{"formula": "MnCo2P", "sg": "I-4, #82", "xc": "r²SCAN", "volumetric mass density [g/cm³]": 7.46, "energy above the convex hull of competing phases [meV per atom]": 106, "E_coh [eV atom⁻¹]": 4.39, "density of states at the Fermi level [per eV per atom]": 0.29}
{"formula": "Ba5SrO2(CO4)2", "sg": "P2/c, #13", "xc": "GW (G0W0@r2SCAN)", "calculated E_gap [eV]": 6.13}
{"formula": "Li3AlF6", "sg": "R3, #146", "xc": "HSE", "calculated E_gap [eV]": 10.94}
{"formula": "Cu2SiSe3", "sg": "Imm2, #44", "xc": "HSE", "calculated smallest direct gap [eV]": 0.65, "volumetric mass density [g/cm³]": 5.16, "measured": "Cu2SiSe3 (β, monoclinic, Cc): density 5.15 g/cm³"}
{"formula": "Ag5CuPt2O8", "sg": "C2/m, #12", "xc": "r2SCANh", "mean atomic volume [Å³/atom]": 13.4}
{"formula": "NbVMoO8", "sg": "P1, #1", "xc": "r2SCAN+U", "volumetric mass density [g/cm³]": 4.11, "energy above the convex hull of competing phases [meV per atom]": 46}
{"formula": "Ca2Ga2O5", "sg": "Ima2, #46", "xc": "r²SCAN", "volumetric mass density [g/cm³]": 4.58, "energy above the convex hull of competing phases [meV per atom]": 9, "E_coh [eV atom⁻¹]": 5.30}
{"formula": "La2Dy4O9", "sg": "Cm", "xc": "r²SCAN", "ΔE_f [eV atom⁻¹]": -3.80}
{"formula": "LaNb2VO6", "sg": "P1", "xc": "r²SCAN", "magnetization M [μB/atom]": 0.00}
{"formula": "TlBa2TaO6", "sg": "Fm-3m, #225", "xc": "HSE", "calculated E_gap [eV]": 3.96}
{"formula": "KLa2IrO6", "sg": "P21/c, #14", "xc": "r²SCAN", "highest magnetic moment on any atom [μB]": 0.84, "J_s [T]": 0.00, "E(lowest non-FM order) − E(FM) [meV per magnetic atom]": -3}
{"formula": "KLaFe2O5", "sg": "P4/mmm, #123", "xc": "r2SCAN+U", "magnetization M [μB/atom]": 0.00}